Simulation summary

sapphire (alumina), substitutional carbon impurity at the oxygen site complexed with a substitutional magnesium impurity at the aluminum site, lowest-energy structure taken separately for each charge | HSE (remark: its two charges lie on unlike sites or axes; not checked against measurements) | transition level above valence band (+1/0): 3.33 eV | pressure coefficient of the transition level's height above the valence band (+1/0): 6 meV/GPa | pressure coefficient of the transition level's depth below the conduction band (+1/0): 45 meV/GPa
zincblende gallium phosphide (space group F-43m, #216), substitutional platinum impurity at the gallium site | DD-RSH-CAM (remark: spin-orbit coupling matters here, and is left out; less sure for a partly filled d or f shell; a charge may not be stable) | transition level above valence band (-2/-3): 2.27 eV | transition level below conduction band (-2/-3): 0.04 eV
ordered Mg0.75Cd0.25Te (space group P-43m, #215), substitutional titanium impurity at the magnesium site, ordered phase of the alloy | HSE (remark: spin-orbit coupling matters here, and is left out; less sure for a partly filled d or f shell; a charge may not be stable; the host's gap may be too narrow; this method missed its lab check) | transition level above valence band (+2/+1): 0.12 eV | transition level below conduction band (+2/+1): 2.63 eV
ordered Hf0.5Zr0.5O2 (space group Pc, #7), oxygen–zirconium divacancy, O site, 1 Hf + 2 Zr neighbours at a mean 2.11 Å, net moment 1 μB at charge -1 and 0 μB at charge -2 | r²SCAN (remark: one charge is never the lowest (negative U); this method missed its lab check) | transition level above valence band (-1/-2): 0.67 eV | transition level below conduction band (-1/-2): 3.79 eV
α-GeSe (space group Pnma), Cu on Ge's site | DD-RSH-CAM (remark: may be too deep; less sure for a partly filled d or f shell; this method missed its lab check) | transition level above valence band (0/-1): 0.09 eV
silicon-I, substitutional gold complexed with a manganese interstitial defect, total magnetic moment 4 μB for q = 0 and 5 μB for q = -1 | HISS (remark: this method missed its lab check) | transition level above valence band (0/-1): 0.98 eV | transition level below conduction band (0/-1): 0.44 eV
ordered Mg0.25Zn0.75Se (space group P-43m, #215), substitutional phosphorus impurity at the selenium site, ordered phase of the alloy | G₀W₀@r²SCAN + r²SCAN relaxation energies (remark: a charge may not be stable; may be too deep; the host's gap may be too narrow; not converged with the cell's size; not checked against measurements) | transition level above valence band (+2/+1): -0.01 eV
ordered GeSe0.75S0.25 (space group P-1, #2), titanium interstitial defect, ordered phase of the alloy | HSE (remark: a lower state may be missing; less sure for a partly filled d or f shell; a charge may not be stable; this method missed its lab check) | transition level above valence band (+2/+1): 0.93 eV | transition level below conduction band (+2/+1): 0.53 eV | transition level above valence band (+1/0): 0.96 eV | transition level below conduction band (+1/0): 0.51 eV | transition level above valence band (0/-1): 1.08 eV | transition level below conduction band (0/-1): 0.38 eV
4H-SiC (space group P63mc), Si on C's site next to interstitial O, on the hexagonal site of C, net spin 1 μB at charge -1 and 0 μB at charge -2 | DD-r²SCAN (remark: one charge is never the lowest (negative U)) | transition level above valence band (-1/-2): 2.50 eV | transition level below conduction band (-1/-2): 1.01 eV
InGaZnO4 (space group P2/m), N on O's site next to Si on Ga's site, with its cations ordered, on the O site with 2 Ga + 2 Zn neighbours at a mean 2.03 Å, net spin 1 μB at charge +1 and 0 μB at charge 0 | HISS (remark: this method missed its lab check) | transition level above valence band (+1/0): 2.16 eV | transition level below conduction band (+1/0): 1.89 eV
zincblende indium phosphide (space group F-43m, #216), substitutional arsenic impurity at the indium site, total magnetic moment 0 μB for q = +2 and 1 μB for q = +1 | HSE | transition level above valence band (+2/+1): 0.63 eV | transition level below conduction band (+2/+1): 0.72 eV
magnesium aluminate spinel, palladium interstitial defect | r²SCAN with HSE06 band edges (remark: a lower state may be missing; the guest may have taken a host atom's site; less sure for a partly filled d or f shell; an unsure finite-size correction; the host's gap may be too narrow) | transition level above valence band (+4/+3): 1.31 eV | transition level below conduction band (+4/+3): 5.87 eV